Computed values

| crystal | space group | theory | remark | largest spin moment on one atom [μB] |
|---|---|---|---|---|
| cubic Sr2FeZnO6 | Fm-3m, no. 225 | r²SCAN | doubtful: two programs disagree under PBEsol | 2.498 |
| trigonal potassium hexachlororuthenate(IV) | P-3m1, no. 164 | r²SCAN | doubtful: two programs disagree under PBEsol | 1.473 |